Computed values

* Ir(211) with adsorbed CHC(C)O: r2SCAN+rVV10//rev-vdW-DF2 (remark: the same calculation in rev-vdW-DF2 missed its lab check) E_f [CH4(g)/H2O(g)/H2(g) reference] 3.38 eV
* wurtzite-type GaN with magnesium substituted on 25% and molybdenum on 8.33% of the cation sites, no applied stress, one SQS realization with cell contents Ga32Mg12Mo4N48: DFT-PBEsol (remark: the same calculation in HSE06 missed its lab check) calculated bandgap energy (counting any defect levels) 0.30 eV
* bixbyite indium sesquioxide in Ia-3, Cr(In) defect, defect charge +1, spin quantum number 1, In lattice site coordinated to 6 O, ⟨d⟩ = 2.19 Å, point symmetry approx. C2: PBEsol on HSE06 geometries integrated spin density summed over all Cr sites 1.93 electrons, integrated spin density summed over all In sites 0.05 electrons, integrated spin density summed over all O sites 0.02 electrons
* gaseous Bi(NMe2)2, name: bis(dimethylamido)bismuth: ωB97M-V//ωB97X-D3(BJ) (remark: not checked against measurements) vertical IP 6.59 eV, adiabatic ionization energy 6.22 eV, vertical electron affinity EA_v 0.93 eV, EA_adiab 1.35 eV, VDE (anion) 1.54 eV
* cubic Ge (germanium) in Fd-3m, Pt interstitial at the (111) coherent twin boundary, charge state 0: PBEsol on rescaled r2SCAN geometries (VASP) (remark: not checked against measurements) ΔE_seg, most favourable site in the fault, negative values favouring segregation -0.141 eV
* AlSb (aluminium antimonide), As(Al) defect: r2SCAN+rVV10 with HSE06 band edges ZPL energy for electron capture by the +1 charge state 1.07 eV, lattice relaxation energy for electron capture by the +1 charge state 0.12 eV, ⟨ħω⟩ (e⁻ capture, initial q = +1) 30 meV, lower bound on the HR factor for electron capture at charge +1 4.1, classical electron capture barrier ΔEb (initial charge +1) 1.80 eV, spectral width of the emission at T = 300 K (e⁻ capture, initial q = +1) 0.20 eV
* O interstitial in amorphous In-Ga-Zn-O (In:Ga:Zn = 5:1:3), at a site where it rests at charge 0 as a peroxide ion, with O bonded to In at 2.15 Å, In at 2.15 Å, Ga at 2.33 Å, and O bonded to Ga at 1.91 Å, In at 2.51 Å: HISS (remark: a learned potential made the glass; not checked against measurements, and a related check on crystals missed; a single hole may be bound too weakly; one site in one model) acceptor level (0/-1) below Ec 0.80 eV, double acceptor level (-1/-2) below Ec 1.49 eV, acceptor level (0/-1) above Ev 2.32 eV, double acceptor level (-1/-2) above Ev 1.64 eV
* amorphous SiO2 with 4.1 OH per nm², tricarbonyl(2,3-dimethylbutadiene)ruthenium adsorbed on a full inhibitor layer of bis(dimethylamino)dimethylsilane (bound by SiMe2(NMe2)2 + H* → SiC4H12N* + C2H7N; 2.1 per nm²), 1.45 nm² cell, gas at 10 Pa: transition-state theory on optB88-vdW//r2SCAN+rVV10 (remark: not checked against measurements; one patch of a glass that a learned potential made; the slab has a lower form; with estimated vibrations) base-10 logarithm of the equilibrium fractional coverage of the intact adsorbate at 250 °C, without reactions -5.6
* Σ33 [1-10](118) symmetric tilt CSL boundary in BCC Nb: RPBE (remark: the same calculation in r2SCAN missed its lab check) interfacial energy of the grain boundary 0.937 J/m^2
* amorphous HfO2 with 6.7 OH groups/nm², O atom (in C5HF6O2; bonded to C, and to Hf of the surface) of reacted hexafluoroacetylacetone (enol) (split into C5HF6O2 (on Hf) and H (on O)), surface concentration Γ = 0.84 nm⁻²: r2SCAN+rVV10 (remark: one small patch, and a learned potential made the glass; other products may be lower) d(O–C) 1.26 Å, adsorbate–substrate bond distance d(O–Hf) 2.31 Å, z − z(top heavy atom of the adsorbate-free surface) -1.0 Å
* the reaction Al(CH3)* + H* → Al* + CH4* on Al-terminated Al3Ti(110): rev-vdW-DF2 (remark: a lower path, on which other bonds change too, may exist) r(Al···C) of the scissile bond in the transition structure 2.18 Å, r(C···H) of the newly forming bond in the transition structure 1.44 Å, modulus of the imaginary harmonic frequency of the transition structure on a rigid slab 1358 1/cm, net QTAIM charge on the adsorbate in the transition state -0.19 e, change in forward activation energy on including zero-point energy -0.03 eV
* gaseous CH3CH2CHCH2, 10 Pa mixed with 100 Pa of N2: unimolecular rate theory on PBE0-D3(BJ) (remark: the same calculation in ωB97M-V missed its lab check on main-group rates; faster routes may be missing) log10 of an upper bound on the total one-step unimolecular decomposition rate in s⁻¹ at 100 °C -23.8, log10 of an upper bound on the total one-step unimolecular decomposition rate in s⁻¹ at 200 °C -14.9, log10 of an upper bound on the total one-step unimolecular decomposition rate in s⁻¹ at 300 °C -9.0, log10 of an upper bound on the total one-step unimolecular decomposition rate in s⁻¹ at 400 °C -5.0, minimum possible temperature for the overall single-step unimolecular decomposition rate to reach 0.01 s⁻¹ 500 °C
* pristine p(2×2)-reconstructed Si(100) with buckled dimers, surface Si atom (bonded to 3 Si, and to Si of the adsorbate; 0.3 Å below the adsorbate-free surface's top heavy atom) beside reacted trisilylamine (split into H8NSi3 (on Si) and H (on Si)), surface concentration Γ = 0.85 nm⁻²: r2SCAN on r2SCAN+rVV10 geometries (remark: other products may be lower) Q_Bader of Si (ground state) 0.12 e, Bader charge on Si in the core-hole state, including the charge of the hole -1.51 e
* isolated system of one neutral argon atom and one neutral nickel atom, pair energy minus the sum of the isolated-atom energies, lowest state found: scalar-relativistic ωB97M-V (remark: not checked against measurements) interatomic potential at 1.1 Å 41.02 eV, interatomic potential at 1.2 Å 26.34 eV, interatomic potential at 1.3 Å 16.74 eV, interatomic potential at 1.4 Å 10.52 eV, interatomic potential at 1.5 Å 6.579 eV, interatomic potential at 1.6 Å 4.144 eV
* reaction TaF5(gas) + 13/4 SiH3CH3(gas) ⟶ TaSi2(solid) + 5/4 SiF4(gas) + 13/4 H2(gas) + 13/4 CH4(gas): CCSD(T) with measured sublimation enthalpies and rev-vdW-DF2's formation energy of the solid reaction enthalpy ΔH at T = 298 K -4.33 eV
* amorphous Al2O3 with 7.2 OH/nm², dicarbonyl(methylcyclopentadienyl)(nitrosyl)molybdenum adsorbed on a full inhibitor layer of (dimethylamino)trimethylsilane (bound by SiMe3(NMe2) + H* → SiC3H9* + C2H7N; 2.7 per nm²), less one molecule per cell,, 1.11 nm² periodic slab, gas held at 10 Pa: transition-state theory on optB88-vdW//r2SCAN+rVV10 (remark: not checked against measurements; one patch of a glass that a learned potential made; the slab has a lower form; with estimated vibrations) base-10 logarithm of the equilibrium fractional coverage of the intact adsorbate at 250 °C, without reactions -6.0
* the reaction H2* → 2 H* on Ru(0001) precovered with 2.5 chd per nm², 1.59 nm² cell, chd: 1,3-cyclohexadiene: optB88-vdW//rev-vdW-DF2 (remark: the same calculation in rev-vdW-DF2 missed its lab check on clean surfaces' barriers) reverse Ea relative to isolated adsorbed products 0.72 eV, apparent activation energy relative to the gas-phase reactant -0.17 eV
* amorphous In-Zn mixed oxide with a molar In-to-Zn ratio of 1:1, In atom (neighbours O at 2.04, 2.16, 2.31 and 2.41 Å; nearest metal Zn at 3.22 Å; 1.83 Å from the defect) with the most spin in its sphere at an O vacancy (charge +1; the missing O was bonded to 1 In and 3 Zn; nearest metals In at 1.8 Å, Zn at 1.9 Å, Zn at 2.2 Å, Zn at 2.6 Å and Zn at 3.3 Å): DFT-r2SCAN (remark: a learned potential made the glass; it may ionize in a larger cell; this form is never the stable one in HSE06) s contribution to the local spin moment in the PAW sphere 0.115 electrons, p spin population ρp inside the atom's PAW sphere 0.072 electrons, on-site d spin population (PAW sphere) 0.001 electrons
* single Au atom on suspended pristine single-layer 1H-MoS2, 2% biaxial tension applied: RPBE on r2SCAN+rVV10 geometries (remark: not checked against measurements) permeation barrier across the sheet, referenced to the landing site 5.31 eV
* B3-type AlN with cation-site occupancies of 16.7% Ca and 16.7% Hf, no applied stress, one SQS realization with cell contents Al32Ca8Hf8N48: DFT-PBEsol (remark: not checked against measurements) a 4.600 Å
* TiN(111) capped with a complete NH layer in place of the next N layer, reaction N-H* + HfCl4 → N-HfCl3* + HCl, slab cell with a surface area of 0.93 nm²: rev-vdW-DF2//r2SCAN+rVV10 (remark: r2SCAN+rVV10 missed its lab check on barriers) activation barrier from the adsorbed state 0.37 eV, ETS − E(separated reactants) -0.95 eV
* bare C54-phase TiSi2(001), MoCl5 adsorbed on a full inhibitor layer of butanethiol (bound by BuSH → C4H9S* + H*; 5.1 per nm²), less one molecule per cell,, slab cell with a surface area of 1.57 nm²: rev-vdW-DF2//r2SCAN+rVV10 (remark: not checked against measurements; includes a rearrangement of the surface; the slab has a lower form) non-dissociative adsorption energy (negative if bound) -1.81 eV
* gaseous WOBr4, 10 Pa mixed with 100 Pa of N2: unimolecular rate theory on CCSD(T)//PBE0-D3(BJ) (remark: the same calculation in ωB97M-V missed its lab check on main-group rates) log10 of an upper bound on the total one-step unimolecular decomposition rate in s⁻¹ at 100 °C -10.6, log10 of an upper bound on the total one-step unimolecular decomposition rate in s⁻¹ at 200 °C -5.3, log10 of an upper bound on the total one-step unimolecular decomposition rate in s⁻¹ at 300 °C -2.1, log10 of an upper bound on the total one-step unimolecular decomposition rate in s⁻¹ at 400 °C 0.0, minimum possible temperature for the overall single-step unimolecular decomposition rate to reach 0.01 s⁻¹ 305 °C
* BN in F-43m, Ti on B's site, with the pure elements as reservoirs: rev-vdW-DF2 with HSE06 band edges (remark: not converged with the cell's size; not checked against measurements) defect formation enthalpy with the Fermi energy at midgap 5.77 eV, ground-state defect charge for EF − EV = Eg/2 1 e